Calculated properties

KCd4As3 [R-3m], neutral K vacancy, 32-atom cell, from the pure elements | OFR2 (remark: doubtful: it includes the strain energy of another functional's geometry) | ΔEf 2.32 eV
MnRh2In [P4/mmm], neutral In antisite on the Rh site (In(Rh)), in-plane strain: -1% biaxial, plane: (001), cell size: 32 atoms, μi = μi(pure element) | SOGGA11 (remark: doubtful: it includes the strain energy of another functional's geometry) | ΔEf 2.12 eV
Ti3FeS6 [P-31c], neutral Fe-site vacancy (V(Fe)), 40-atom supercell, referenced to the pure elements | DFT-r2SCAN | ΔEf 0.90 eV
Cs2K2HgAs2 [R-3m], neutral Cs antisite on the K site (Cs(K)), 28-atom supercell, referenced to the pure elements | r²SCAN+D3(BJ)-ATM | ΔEf 0.01 eV
Sn2GeS2Se4 [P3m1], neutral F interstitial, 36-atom cell, from the pure elements | HSE06+D3(BJ) (remark: doubtful: it includes the strain energy of another functional's geometry) | ΔEf -2.56 eV
Ti2Ru3RhAl2 [Pmm2], neutral Ti antisite on the Ru site (Ti(Ru)) (next to 2 Al and 6 Ti), 32-atom supercell, referenced to the pure elements | DFT-PBEsol | ΔEf 1.57 eV
Ga4N2PAs [Cm], neutral native As interstitial (As(i)), 32-atom supercell, referenced to the pure elements | DFT-PBEsol (remark: doubtful: the cell isn't fully relaxed) | ΔEf 2.40 eV
InGa3TeSe3 [P1], neutral Se-on-Te antisite (site 1 of 2), 32-atom cell, from the pure elements | HSE06+D3(BJ) (remark: doubtful: it includes the strain energy of another functional's geometry) | ΔEf -0.46 eV
Ti4Rh3 [R-3], neutral Rh-on-Ti antisite (next to 7 Rh and 1 Ti), 28-atom cell, Rh-rich | DFT-HSE06 (remark: doubtful: it includes the strain energy of another functional's geometry) | ΔEf -1.92 eV
BiSb3SeTe5, neutral Bi antisite on the Te site (Bi(Te)) (site 3 of 5) in a sheet, 20-atom supercell, referenced to the pure elements | DFT-r2SCAN (remark: doubtful: it includes the strain energy of another functional's geometry) | ΔEf 1.40 eV
K3H2GeNO3 [P-1], neutral H-site vacancy (V(H)) (site 2 of 2), 40-atom supercell, referenced to the pure elements | DFT-r2SCAN | ΔEf 2.42 eV
Mg2Zn3S4Se [Cm], neutral S-site vacancy (V(S)) (site 2 of 4), 30-atom supercell, referenced to the pure elements | SCAN+rVV10 (remark: doubtful: it includes the strain energy of another functional's geometry) | ΔEf 4.42 eV
Zn2Cr3AlSe8 [R-3m], neutral Zn antisite on the Cr site (Zn(Cr)), 28-atom supercell, referenced to the pure elements | DFT-HSE06 (remark: doubtful: it includes the strain energy of another functional's geometry) | ΔEf 2.06 eV
Hf3Zr3Nb2N8 [C2/m], neutral N-site vacancy (V(N)) (site 3 of 4), 48-atom supercell, referenced to the pure elements | r²SCAN+SOC (remark: doubtful: it includes the strain energy of another functional's geometry) | ΔEf 3.65 eV
CuInW2O8 [P2], neutral O vacancy (site 2 of 4), 24-atom cell, from the pure elements | DFT-HSE06 | ΔEf 4.72 eV
Ba2Pd4AuSb3 [P-4m2], neutral Pd-site vacancy (V(Pd)) (site 2 of 3), 30-atom supercell, referenced to the pure elements | PET-MAD-S 1.6 (machine-learned potential) | ΔEf 1.08 eV